According to r²SCAN+rVV10//rev-vdW-DF2, SiH₄ on Si-terminated NbSi₂(101̄2) with 3.9 preadsorbed N(CH₃)₂ per nm² (simulation cell of 1.53 nm² in the surface plane) (remark: the same calculation in rev-vdW-DF2 missed its lab check on clean surfaces; the layer rearranges into a higher form than its reference, and a lower one may exist; it may split as it lands; an adsorbed state may be short-lived) has an adsorption energy relative to that on the clean surface (positive = destabilized) of 0.56 eV.
At the PBEsol on r²SCAN geometries level, In_{Al} in platinum dialuminide (space group Fm3̄m) (remark: not checked against measurements) shows a dissolution energy of In with elemental bulk In and Al as reference states of 0.89 eV.